Rh2PdZn3 (P4/mmm, tetragonal) (12 GPa) was studied in DFT (PBEsol), where its electronic density of states near the Fermi level (within about 0.2 eV) equals 0.380 states/eV per atom.